Calculated properties

Formula & Case & Functional & Remark & Result \\
\hline
breakdown of Mo(PF₃)₄ already adsorbed on molybdenum (110) into Mo(PF₃)₃* and PF₃* & - & optB88-vdW//rev-vdW-DF2 & the same calculation in rev-vdW-DF2 missed its lab check; an earlier saddle may be higher & activation energy from the adsorbed reactant 0.33 eV \\
loss of one H atom from adsorbed CCHO to the Ru(101̄5) surface, leaving CCO* and H* & - & rev-vdW-DF2 & this method missed its lab check & activation energy from the adsorbed reactant 0.79 eV \\
decomposition of surface-bound HCN to surface-bound CH and N on Rh(111) with 2.0 coadsorbed CN per nm² & 1.01 nm² cell & optB88-vdW//rev-vdW-DF2 & the same calculation in rev-vdW-DF2 missed its lab check on clean surfaces' barriers & activation energy from the adsorbed reactant 0.92 eV; reverse reaction barrier with respect to separately adsorbed products 1.55 eV; change in transition-state energy from the clean surface, with both energies relative to the gas 0.05 eV \\